Simulation summary

At the HSE06 on r²SCAN+rVV10 geometries level, m-phase HfO2 (P21/c) with a tin content of 6.25% of all cations (polar-phase (001) in-plane lattice, ε_∥ = 0%, this phase in its lowest-energy epitaxial orientation, single quasirandom Hf30Sn2O64 supercell) (remark: not checked against measurements) shows an energy relative to the polar Pca21 film of -52.2 meV per formula unit.
According to DFT-PBEsol, antipolar orthorhombic (Pbca) HfO2 doped with 6.25 cat.% La, charge-compensated by oxygen vacancies on 1.56% of the O sites (polar-phase (111) in-plane lattice, ε_∥ = +3%, this phase in its lowest-energy epitaxial orientation, single quasirandom Hf30La2O63 supercell) (remark: not checked against measurements) has an energy relative to the polar Pca21 film of -12.6 meV per formula unit.
According to DFT-PBEsol, polar orthorhombic (Pca21) ZrO2 with Zn on 3.12% of the cation sites and compensating vacancies on 1.56% of the O sites (polar-phase (001) in-plane lattice, ε_∥ = -2%, this phase in its lowest-energy epitaxial orientation, single quasirandom Zr31ZnO63 supercell) (remark: not checked against measurements) has an energy relative to the polar Pca21 film of -22.8 meV per formula unit.
At the HSE06 on r²SCAN+rVV10 geometries level, Hf0.5Zr0.5O2, o-phase, Pbca, antipolar (polar-phase (101) in-plane lattice, ε_∥ = 0%, this phase in its lowest-energy epitaxial orientation, single quasirandom Hf16Zr16O64 supercell) (remark: not checked against measurements) shows an energy relative to the polar Pca21 film of -10.4 meV per formula unit.